Computed values

Within B3PW91, MgAlGaTe$_{4}$ (space group C2) (remark: doubtful: it includes the strain energy of another functional's geometry) is found to have an energy of mixing ΔE$_{mix}$ (reference states: MgGa$_{2}$Te$_{4}$ and MgAl$_{2}$Te$_{4}$, both in space group I$\bar{4}$) of 1.582 meV per atom.